First-principles data

Ir1 Sr2 (Fm-3m, cubic) by r2SCAN meta-GGA -> σ_abs/V for a small spherical nanoparticle in water at λ = 400–700 nm 19 μm²/μm³, σ_abs/V for a small spherical nanoparticle in water at λ = 700–1350 nm 3.7 μm²/μm³
Al1 Ca8 Sn2 (Immm, orthorhombic) by r2SCAN meta-GGA -> σ_abs/V for a small spherical nanoparticle in water at λ = 400–700 nm 19 μm²/μm³, σ_abs/V for a small spherical nanoparticle in water at λ = 700–1350 nm 5.5 μm²/μm³
Sc3PtSi3 (C2/m) by r2SCAN meta-GGA -> σ_abs/V for a small spherical nanoparticle in water at λ = 400–700 nm 14 μm²/μm³, σ_abs/V for a small spherical nanoparticle in water at λ = 700–1350 nm 7.0 μm²/μm³
Ca1 Hf2 Pt2 (I4/mmm, tetragonal) by r2SCAN meta-GGA -> σ_abs/V for a small spherical nanoparticle in water at λ = 400–700 nm 21 μm²/μm³, σ_abs/V for a small spherical nanoparticle in water at λ = 700–1350 nm 7.1 μm²/μm³
Cu1 Ni1 V2 (P4/mmm, tetragonal) by r2SCAN meta-GGA -> σ_abs/V for a small spherical nanoparticle in water at λ = 400–700 nm 11 μm²/μm³, σ_abs/V for a small spherical nanoparticle in water at λ = 700–1350 nm 4.7 μm²/μm³
MgMo4Ir5 (P4/mmm) by r2SCAN meta-GGA -> σ_abs/V for a small spherical nanoparticle in water at λ = 400–700 nm 8.6 μm²/μm³, σ_abs/V for a small spherical nanoparticle in water at λ = 700–1350 nm 3.4 μm²/μm³
Ba2InGa2Sb4 (C2/m) by r²SCAN+rVV10 -> σ_abs/V for a small spherical nanoparticle in water at λ = 400–700 nm 13 μm²/μm³, σ_abs/V for a small spherical nanoparticle in water at λ = 700–1350 nm 6.2 μm²/μm³
Cr1 Fe4 Ta5 (P4/mmm, tetragonal) by r2SCAN meta-GGA -> σ_abs/V for a small spherical nanoparticle in water at λ = 400–700 nm 9.9 μm²/μm³, σ_abs/V for a small spherical nanoparticle in water at λ = 700–1350 nm 4.4 μm²/μm³
Hf2 Ni2 Ti1 (P4/mbm, tetragonal) by r2SCAN meta-GGA -> σ_abs/V for a small spherical nanoparticle in water at λ = 400–700 nm 17 μm²/μm³, σ_abs/V for a small spherical nanoparticle in water at λ = 700–1350 nm 4.4 μm²/μm³
B1 Cl1 Eu2 N2 (R-3m, rhombohedral) by r2SCAN meta-GGA -> σ_abs/V for a small spherical nanoparticle in water at λ = 400–700 nm 10 μm²/μm³, σ_abs/V for a small spherical nanoparticle in water at λ = 700–1350 nm 5.3 μm²/μm³
Bi1 La4 Se3 (I4/mmm, tetragonal) by r²SCAN+rVV10 -> σ_abs/V for a small spherical nanoparticle in water at λ = 400–700 nm 15 μm²/μm³, σ_abs/V for a small spherical nanoparticle in water at λ = 700–1350 nm 23 μm²/μm³
Tm (Fm-3m) by r2SCAN meta-GGA -> σ_abs/V for a small spherical nanoparticle in water at λ = 400–700 nm 20 μm²/μm³, σ_abs/V for a small spherical nanoparticle in water at λ = 700–1350 nm 6.8 μm²/μm³
CaMg5Sn2 (Immm) by r2SCAN meta-GGA -> σ_abs/V for a small spherical nanoparticle in water at λ = 400–700 nm 10 μm²/μm³, σ_abs/V for a small spherical nanoparticle in water at λ = 700–1350 nm 3.4 μm²/μm³
Cu1 Mo1 Ni6 (P4/mmm, tetragonal) by r2SCAN meta-GGA -> σ_abs/V for a small spherical nanoparticle in water at λ = 400–700 nm 9.5 μm²/μm³, σ_abs/V for a small spherical nanoparticle in water at λ = 700–1350 nm 2.3 μm²/μm³
Ag2 La8 Zn1 (C2/m, monoclinic) by r2SCAN meta-GGA -> σ_abs/V for a small spherical nanoparticle in water at λ = 400–700 nm 19 μm²/μm³, σ_abs/V for a small spherical nanoparticle in water at λ = 700–1350 nm 3.9 μm²/μm³
Bi1 Sc5 Te4 (Immm, orthorhombic) by r²SCAN+rVV10 -> σ_abs/V for a small spherical nanoparticle in water at λ = 400–700 nm 16 μm²/μm³, σ_abs/V for a small spherical nanoparticle in water at λ = 700–1350 nm 17 μm²/μm³